{"formula": "Au3Ag7Al", "sg": "P3", "case": "neutral Ag vacancy (next to 9 Ag and 3 Au), 33-atom cell", "xc": "r2SCAN", "density of states within about 0.4 eV of the Fermi level [states/eV per atom]": 0.268}
{"formula": "Ca2Au3Zn4Sn", "sg": "P-4m2, No. 115", "xc": "HSE06", "density of states within about 0.4 eV of the Fermi level [states/eV per atom]": 0.338}
{"formula": "Mg3Pd4Al", "sg": "I4/mmm, No. 139", "case": "neutral Al vacancy defect, 32-atom cell", "xc": "PBEsol", "density of states within about 0.4 eV of the Fermi level [states/eV per atom]": 0.365}
{"formula": "Ca6O5F", "sg": "C2/m, No. 12", "case": "Se-on-O substitution (site 3 of 3), 1 in 15", "xc": "LDA", "density of states within about 0.4 eV of the Fermi level [states/eV per atom]": 0.204}
{"formula": "Zr5C4N", "sg": "Immm", "case": "neutral N-on-C antisite (site 1 of 2), 30-atom cell", "xc": "r2SCAN+SOC", "density of states within about 0.4 eV of the Fermi level [states/eV per atom]": 0.166}
{"formula": "Hf3CrAl3Ge2", "sg": "P31m, No. 157", "case": "neutral Hf vacancy defect, 27-atom cell", "xc": "HSE06", "density of states within about 0.4 eV of the Fermi level [states/eV per atom]": 0.324, "spin polarisation near the Fermi level [%]": -28.26, "net spin moment of the cell [μB]": 5.122, "largest spin moment on one atom [μB]": 3.063}
{"formula": "BaAu2AlSn", "sg": "P4/nmm", "case": "neutral Al vacancy, 30-atom cell", "xc": "SOGGA", "density of states within about 0.4 eV of the Fermi level [states/eV per atom]": 0.435}
{"formula": "CoNi7", "sg": "P-6m2, No. 187", "xc": "PBEsol", "density of states within about 0.4 eV of the Fermi level [states/eV per atom]": 1.496, "spin polarisation near the Fermi level [%]": -71.47, "largest spin moment on one atom [μB]": 1.795}